Computed values

compound, space group, method, remark, density of states within about 0.2 eV of the Fermi energy [states/eV per atom]
BaS₆SnTi₂, "P4/mmm, tetragonal", r²SCAN, doubtful, 0.186